First-principles data

formula; symmetry; case; theory; calculated band gap [eV]
GeSb2Se4; -; 2D slab; HSE06@PBE; 0.50
TiPtSe2Te2; P-3m1; at 1 GPa; DFT-PBEsol; 0.00
ordered Ge0.75Sn0.25; P-4m2; ε_[110] = +2.4%, uniaxial; DFT-PBE; 0.00
ZnSiN2; P3m1; -; WC; 0.63
Ga5Sb4Bi; I-4m2; -; DFT-PBEsol; 0.00
ordered In0.125Ga0.625Al0.25Se; P3m1; -; r²SCAN+D3(BJ); 1.25
CrCoNi2B4; Pm; -0.75% biaxial strain in the (001) plane; DFT (LDA); 0.00
TiMoSi; P3m1; -; DFT (LDA); 0.00